First-principles data

PBE0-D3(BJ) run on gaseous CrI2 finished: r(Cr-I) between the central atom and the ligand = 2.521 angstrom, IAO net atomic charge on the central chromium atom = 0.94 e, net atomic charge of the central chromium atom by Bader partitioning = 1.07 e